Simulation summary

r²SCAN+D3(BJ) run on triclinic Bi₄STe₅ (P1), substitutional Se on the Te site (site 5 of 5), 1 in 15 finished: substitutional energy = -0.21 eV
HSE06+D3(BJ) run on monoclinic Sn₄GeS₄Se₆ (Cm), 2D sheet, 2 layers finished: calculated energy band gap = 1.26 eV
HSE06+BSE run on Y4AlGa3O12 (P-1) finished: index of refraction at 589 nm (excitons included) = 2.087
r²SCAN run on SiGe3N4O2 (P1), neutral N vacancy (site 4 of 4), 30-atom cell, from the pure elements finished: ΔEf = 3.99 eV
MS1 run on (100)-oriented orthorhombic TiNiGeSi surface (Pmn2₁), 3.8 Å film finished: WF = 4.54 eV
PET-MAD-S 1.6 (machine-learned potential) run on SrMg2SnSi (I4mm) finished: K0 = 46 GPa
SevenNet-l3i5 (machine-learned potential) run on Sn5Ge11 (Pm), Si substituting for Sn (site 5 of 5), 1 in 10 finished: substitutional energy = 0.09 eV
PBEsol run on (112̄0)-oriented hexagonal GdGa₂ surface (P6/mmm), 6.3 Å film finished: average nearest-neighbor distance = 2.696 angstrom, film thickness measured between the outermost atomic centers = 4.482 angstrom, shortest interatomic distance = 2.487 angstrom